Calculated properties

[HSE06 hybrid DFT] Mg3Nb2O8 [C2/m, monoclinic], chlorine-on-oxygen substitution (ClO) (next to 1 Nb), sublattice concentration 1/16: theoretical widest gap near the Fermi level = 4.135 eV, theoretical gap between filled and empty levels = 0.690 eV, net spin moment of the cell = 1 μB
[HSE06 hybrid DFT] LiTaO2 [P63/mmc, hexagonal]: theoretical band gap = 2.70 eV
[GGA-PBEsol] MoIr2Co [Cmcm, orthorhombic], rhodium-on-cobalt substitution (RhCo), sublattice concentration 1/8: substitution energy = -0.15 eV
[HISS+SOC] Cs5CuBi2 [R-3m, rhombohedral], (11-20) surface plane, thickness t = 9.7 Å (remark: doubtful: the gap is so narrow that the bands may be crossed or inverted): theoretical band gap = 0.04 eV
[BLYP] BaTa2O6 [P-31m, trigonal], (11-20) surface plane, thickness t = 8.0 Å: electron affinity = 2.91 eV
[r2SCAN meta-GGA] MnAu3, (0001) film, about 9 Å thick, with Pd for the outermost Au: largest spin moment on one atom = 4.510 μB
[WC] ordered Pb2SnS1.5Te1.5 [P3m1, trigonal], neutral tin vacancy (VSn) (next to 6 Te), 48-atom simulation cell, with respect to the elemental phases (remark: doubtful: it includes the strain energy of another functional's geometry): formation energy = 1.73 eV
[r2SCAN meta-GGA] CaBi [P4/mmm], (110) surface, 13.1 Å film: work function = 3.64 eV
[GGA-PBEsol] Nb3As2P [Imm2, orthorhombic] (remark: without LO-TO splitting): highest zone-center phonon frequency = 399 cm⁻¹
[GGA-PBEsol] TaRhP [Pnma, orthorhombic], (010) surface plane, thickness t = 3.7 Å: work function = 4.74 eV
[HSE06 hybrid DFT] MgYAl4 [P-3m1]: theoretical band gap = 0.00 eV
[MACE-MPA-0 (machine-learned potential)] In3GaAl2AsSb5 [P1, triclinic]: bulk modulus = 46 GPa
[r2SCAN meta-GGA] Co6Cu [C2/m], (001) surface, 7.3 Å film: density of states within about 0.2 eV of the Fermi level = 0.843 states/eV per atom, spin polarisation near the Fermi level = -63.87 %, largest spin moment on one atom = 2.074 μB
[PET-MAD-S 1.6 (machine-learned potential)] Al3BN2P2 [P3m1, trigonal]: elastic constant C44 = 67.93 GPa, Poisson's ratio (Hill average) = 0.256, Vickers hardness (empirical estimate) = 12.43 GPa, longitudinal speed of sound in a polycrystal = 9.324 km/s, transverse speed of sound in a polycrystal = 5.339 km/s, elastic Debye temperature = 749.9 K
[AM05] ordered Ga0.5Al0.5As0.25Sb0.75 [Pm, monoclinic], germanium-on-gallium substitution (GeGa) (site 4 of 4), sublattice concentration 1/8 (remark: doubtful: it includes the strain energy of another functional's geometry): substitution energy = 0.89 eV
[r2SCAN meta-GGA] NaMgCuF6 [P312, trigonal], neutral fluorine vacancy (VF), supercell size: 27 atoms: net spin moment of the cell = 5 μB, largest spin moment on one atom = 1.216 μB
[GGA-PBEsol] LaAuSn [F-43m, cubic], (110) surface plane, thickness t = 9.7 Å: surface energy = 1.16 J/m²
[r2SCAN meta-GGA] Zr4CuN2 [P21/m, monoclinic], neutral zirconium vacancy (VZr) (3-fold site), supercell size: 28 atoms: density of states within about 0.4 eV of the Fermi level = 0.540 states/eV per atom
[r2SCAN meta-GGA] Fe2CoPt3 [P2/m, monoclinic], (001) surface plane, thickness t = 13.0 Å: mean distance to the nearest neighbour = 2.624 Å, distance between the film's outermost nuclei = 10.92 Å, shortest distance between two atoms = 2.612 Å
[GAM] In2PAs [Pca21], (100) surface, 3.6 Å film: electron affinity = 3.51 eV
[r2SCAN meta-GGA] Ca2MgCu3As4 [P-4m2], Ni substituting for Cu (4-fold site), 1 in 12: lattice constant a = 4.220 Å, lattice constant c = 10.40 Å, mean distance from the doped site to its 4 nearest neighbours = 2.576 Å, change in volume per atom = -0.786 %
[r2SCAN meta-GGA] Ba5Au2Ga [Fmmm]: density of states within about 0.4 eV of the Fermi level = 0.980 states/eV per atom
[r2SCAN+D3(BJ)] InSbO3 [R-3, rhombohedral], two-dimensional (2D) nanosheet, 3-layer: mean distance to the nearest neighbour = 2.015 Å, height between the outermost atoms = 17.61 Å, mean spacing of the layers = 6.697 Å
[r2SCAN+rVV10] SrRuFeGe2 [I-4m2, tetragonal], neutral ruthenium vacancy (VRu), 25-atom simulation cell, with respect to the elemental phases (remark: doubtful: it includes the strain energy of another functional's geometry): formation energy = 1.32 eV